DFT results

Formula	System	Functional	Remark	Activation energy for reaction out of the adsorbed state from the Arrhenius equation at 250 °C [eV]	Common logarithm of the forward reaction rate coefficient (per second, from the adsorbed state) at 250 °C	log10 of the reverse rate constant in s⁻¹ at 250 °C	log10 of the site-normalised forward rate (s⁻¹) at 250 °C, reverse step neglected
F-terminated amorphous HfO₂ (6.7 F nm⁻²)	reaction F* + Hf(NEtMe)4 → NEtMe* + HfF(NEtMe)3 (Hf(NEtMe)4 = tetrakis(ethylmethylamido)hafnium), 10 Pa gas pressure, 1.19 nm² cell	transition-state theory on ωB97M-V//r2SCAN+rVV10	r2SCAN+rVV10 missed its lab check on sticking probabilities; a higher saddle may lie on the way; crowded by its periodic images; one patch of a glass that a learned potential made; the slab has a lower form	0.59	5.6	9.1	4.0